First-principles data

| compound | theory | nearest-neighbor Fe distance at the saddle point of the minimum-barrier hop [Å] | z$_{TS}$ − z$_{top}$(clean) for the lowest-barrier hop [Å] | Bader charge at the saddle point for the most favorable hop [e] | size of the adatom's Hirshfeld spin moment at the activated state of the easiest hop [μ_B] |
|---|---|---|---|---|---|
| single Hf adatom on the Fe(100) surface | RPBE | 2.30 | 1.23 | 0.76 | 0.55 |